{"compound": "orthorhombic-I HfO2", "space_group": "#61", "system": "(001) face, 15.1 Å slab", "method": "PBE", "remark": "doubtful: it includes the strain energy of another functional's geometry", "γ_surf [J/m^2]": 1.7}
{"compound": "4H-Ag", "space_group": "P63/mmc", "system": "(0001) surface, 4.8 Å film", "method": "PBE", "γ_surf [J/m^2]": 0.7, "measured": "Ag (Fm-3m): mean surface energy = 1.14 J/m²"}
{"compound": "PtTe", "space_group": "#166", "system": "(11-20) face, 6.0 Å slab", "method": "PBEsol", "γ_surf [J/m^2]": 1.1}
{"compound": "Au3Li", "space_group": "Pm-3m", "system": "(111) surface, 9.2 Å film", "method": "PBEsol", "γ_surf [J/m^2]": 1.0}
{"compound": "AgPS3", "space_group": "#12", "system": "(110) face, 11.3 Å slab", "method": "vdW-DF-cx", "remark": "doubtful: it includes the strain energy of another functional's geometry", "γ_surf [J/m^2]": 0.2}
{"compound": "YGa2", "space_group": "P6/mmm", "system": "(11-20) surface, 10.6 Å film", "method": "PBEsol", "remark": "doubtful: it includes the strain energy of another functional's geometry", "γ_surf [J/m^2]": 1.4}
{"compound": "TiSi2-type TiGe2", "system": "(010) face, 6.4 Å slab", "method": "PET-OMat-S (machine-learned potential)", "γ_surf [J/m^2]": 1.2}
{"compound": "Mo4Ag", "space_group": "#69", "system": "(010) face, 8.8 Å slab", "method": "PET-OMat-S (machine-learned potential)", "γ_surf [J/m^2]": 2.1}
{"compound": "ordered CdS0.8Se0.2", "space_group": "#44", "system": "(100) face, 4.2 Å slab", "method": "PBEsol", "γ_surf [J/m^2]": 0.3}
{"compound": "TiVO4", "space_group": "#119", "system": "(100) face, 7.5 Å slab", "method": "PBE", "γ_surf [J/m^2]": 0.4}
{"compound": "Ru2PtNi", "space_group": "#99", "system": "(110) face, 3.8 Å slab", "method": "WC", "remark": "doubtful: it includes the strain energy of another functional's geometry", "γ_surf [J/m^2]": 2.8}
{"compound": "Sr2ZrTiO6", "space_group": "#87", "system": "(100) face, 8.5 Å slab", "method": "rigid-ion Morse (force field)", "γ_surf [J/m^2]": 1.7}
{"compound": "alpha-cristobalite-like CO2", "space_group": "P41212", "system": "(001) surface, 5.6 Å film", "method": "r2SCAN", "remark": "doubtful: it includes the strain energy of another functional's geometry", "γ_surf [J/m^2]": -0.4}
{"compound": "VO2(R)", "system": "(100) face, 4.5 Å slab", "method": "PBEsol", "γ_surf [J/m^2]": 0.8}
{"compound": "Ge4S2SeTe", "space_group": "#8", "system": "(010) face, 5.9 Å slab", "method": "PBEsol", "γ_surf [J/m^2]": 0.4}
{"compound": "Pt2Pd3", "space_group": "#71", "system": "(001) face, 7.0 Å slab", "method": "PBE", "γ_surf [J/m^2]": 1.6}
{"compound": "heazlewoodite (Ni3S2)", "system": "(10-11) face, 12.2 Å slab", "method": "r2SCAN+rVV10", "remark": "doubtful: it includes the strain energy of another functional's geometry", "γ_surf [J/m^2]": 1.1}
{"compound": "MgZn2O3", "space_group": "#44", "system": "(010) face, 14.5 Å slab", "method": "PBE", "remark": "doubtful: it includes the strain energy of another functional's geometry", "γ_surf [J/m^2]": 1.0}
{"compound": "L10 MnGa", "space_group": "#123", "system": "(110) face, 15.3 Å slab", "method": "PBEsol", "remark": "doubtful: it includes the strain energy of another functional's geometry", "γ_surf [J/m^2]": 1.8}
{"compound": "Ga2AlSb3", "space_group": "#156", "system": "(11-20) face, 6.6 Å slab", "method": "r2SCAN", "γ_surf [J/m^2]": 0.6}
{"compound": "xenotime-type LuPO4", "system": "(110) face, 4.8 Å slab", "method": "PBE+D3", "remark": "doubtful: it includes the strain energy of another functional's geometry", "γ_surf [J/m^2]": 1.2}
{"compound": "HgCdSTe", "space_group": "#160", "system": "(11-20) face, 6.6 Å slab", "method": "revPBE", "remark": "doubtful: it includes the strain energy of another functional's geometry", "γ_surf [J/m^2]": 0.1}
{"compound": "In2GaAlAs3P", "space_group": "#8", "system": "(010) face, 8.2 Å slab", "method": "PBEsol", "γ_surf [J/m^2]": 0.7}
{"compound": "MnCo2", "space_group": "P-3m1", "system": "(0001) surface, 17.6 Å film", "method": "WC", "remark": "doubtful: it includes the strain energy of another functional's geometry", "γ_surf [J/m^2]": 2.5}